Simulation summary

compound & symmetry & theory & remark & compression modulus [GPa] \\
\hline
Rb2CdThSe4 & P2/m & DFT (PBEsol) & - & 35 \\
tetragonal Ag2AuIn & P4/mmm & HISS & - & 98 \\
tetragonal CuOScTe & P4/nmm & PET-OMAD-S (machine-learned potential) & - & 87 \\
tetragonal Al2GaMn & I4/mmm & PET-OMat-S (machine-learned potential) & - & 108 \\
rhombohedral CdMgS5Zn3 & R3m & MACE-MPA-0 (machine-learned potential) & - & 62 \\
orthorhombic AlSiYZn2 & Imm2 & HSEsol & - & 94 \\
cubic RhSi2 & Fm-3m & DFT (PBEsol) & - & 173 \\
rhombohedral MgS2Te2Zn3 & R3m & PET-OMAD-S (machine-learned potential) & - & 55 \\
monoclinic GaNaO8Se2 & C2/m & hybrid DFT (HSE06) & - & 37 \\
orthorhombic AuBr2Cl2K2 & Cmmm & DFT (PBEsol) & - & 13 \\
monoclinic CaHfLi2Se5Sr & Cm & DFT (PBEsol) & - & 47 \\
trigonal LiS2Y & P-3m1 & PET-OMAD-S (machine-learned potential) & - & 46 \\
cubic LiRhSnTi & F-43m & DFT-LDA & - & 153 \\
tetragonal LaOY2Zr & P4/mmm & SevenNet-0 (machine-learned potential) & doubtful: it relaxed to a cell whose proportions differ from the given one's by over 8% & 63 \\
monoclinic As3CdGeIn2Sb & Cm & DFT (r2SCAN) & - & 55 \\
orthorhombic AuBr3Cs2Rb2 & Cmmm & DFT (PBEsol) & - & 12 \\
rhombohedral Cl6Cu2GePb & R-3 & DFT (PBEsol) & - & 37 \\
orthorhombic Hg5S3Te2 & Imm2 & PET-OMat-S (machine-learned potential) & - & 40 \\
Sc3AgAl2 & P4/mmm & hybrid DFT (HSE06) & - & 82 \\
monoclinic As2Ga3InPSb & Pm & SG4 & - & 63 \\
Cd3Hg2S4Te & Imm2 & DFT (PBEsol) & - & 56 \\
rhombohedral MgPb3S5Sn & R3m & PET-OMAD-S (machine-learned potential) & - & 58 \\
tetragonal BaGa2Si2Sr & P4mm & DFT (PBEsol) & - & 34 \\
tetragonal MgTe5Zn4 & I-4 & DFT (PBEsol) & - & 47 \\